When Zr substituting for Ta in Cr2Ta2C3 (P-1) (1 in 10) is calculated with DFT-PBEsol, the substitution energy is -0.54 eV.